| Crystal | Symmetry | System | Functional | Remark | Result |
|---|---|---|---|---|---|
| La2FeTiAsN3 | P4/nmm | double counting: fixed, bands: pbesol, kelvin: 600 | PBEsol+DMFT at 600 K with a fixed double counting | - | magnetic-ion contribution to the states at the poorer edge of the DMFT gap (0 if there is no gap or a wide band sets it) 0.00 % |
| CuLiTe | P63mc | (0001) slab | r2SCAN+rVV10 | may be polar | surface energy σ 0.62 J/m2 |
| ordered Hg0.5Zn0.5Se | I-42d | - | DFT (r2SCAN) | - | atomic volume 25.8 A^3/atom |
| ScRuMoO6 | P42nm | - | DFT (r2SCAN) | - | total magnetic moment per atom 0.11 Bohr magnetons per atom |
| Al3SrGe2 | C2/m | - | the learned potential PET-MAD, at its own relaxed structure and not DFT's | - | volume V after geometry optimisation with a machine-learned force field 22.18 A^3/atom; E_f (MLIP energies, MLIP-relaxed geometries) -0.369 eV atom⁻¹; machine-learned force field energy above the hull of competing phases at MLFF-optimised geometries 50 meV per atom |
| GaFe2MnN4 | I-4 | - | DFT (r2SCAN) | - | atomic volume 11.2 A^3/atom |
| Fe2MnGe2 | Pmma | - | r2SCAN+DMFT at 600 K with a fixed double counting, paramagnetic | - | paramagnetic DMFT band gap 0.0 eV; largest DMFT instantaneous local moment m_inst along the spin quantisation axis 3.28 μB; largest long-time local moment (z component, paramagnetic DMFT) 2.99 μB |
| SnFeSe2O6 | P-1 | - | r2SCAN+U+rVV10 | - | atomic volume 14.1 A^3/atom |
| Ir2SnO7 | P21/c | - | r2SCAN+rVV10 | - | highest magnetic moment on any atom 0.29 μB; μ_0M_s 0.00 T; magnitude of the spin polarization at the Fermi level 0.00 %; E(lowest non-FM order) − E(FM) -17 meV per magnetic atom |
| NbZrBaSe5 | P1 | - | DFT (r2SCAN) | the magnetic order is undecided | highest magnetic moment on any atom 0.13 μB; μ_0M_s 0.01 T; magnitude of the spin polarization at the Fermi level 14 % |
| VNbS3 | P-1 | - | r2SCAN+rVV10 | - | highest magnetic moment on any atom 1.77 μB; μ_0M_s 0.00 T; magnitude of the spin polarization at the Fermi level 0.00 % |
| V4SiO6 | Pnma | - | r2SCAN+U | - | atomic volume 9.8 A^3/atom |
| Mn3BaS4 | Pnma | - | DFT (r2SCAN) | - | highest magnetic moment on any atom 4.25 μB; μ_0M_s 0.00 T; E(lowest non-FM order) − E(FM) -158 meV per magnetic atom |
| NbZrSe | P4/nmm | - | DFT (r2SCAN) | - | compression modulus 61 GPa |
| Pd2V | Pnma | - | DFT (r2SCAN) | - | highest magnetic moment on any atom 1.91 μB; μ_0M_s 0.00 T; magnitude of the spin polarization at the Fermi level 0.00 %; E(lowest non-FM order) − E(FM) -82 meV per magnetic atom |
| LiNbO3-type ScFeO3 | R3c | - | hybrid DFT (HSE06) | - | theoretical Eg^dir 4.12 eV |
| CdRh4Fe3 | Im-3m | - | DFT (r2SCAN) | - | total magnetic moment per atom 1.68 Bohr magnetons per atom |
| Zn5Ta3Ba | P-3m1 | - | DFT (r2SCAN) | - | atomic volume 21.4 A^3/atom |
| HfNiY3N5 | C2/m | - | DFT (r2SCAN) | - | total magnetic moment per atom 0.00 Bohr magnetons per atom |
| NbSc2O5 | P1 | - | DFT (r2SCAN) | - | atomic volume 11.8 A^3/atom |
| BeSiN2 | P3m1 | (01-11) slab | DFT (r2SCAN) | - | surface energy σ 1.70 J/m2 |
| InAl2As3 | Imm2 | - | DFT (r2SCAN) | - | D_calc 4.44 g/cm3; formation energy with respect to competing phases 6 meV per atom; atomization energy per atom 3.57 eV atom⁻¹ |
| BiAg5SeS3 | P4/mbm | - | r2SCAN+rVV10 | - | atomic volume 21.3 A^3/atom |
| Te2S4 | C2/m | - | r2SCAN+rVV10 | - | ΔEf 0.06 eV atom⁻¹ |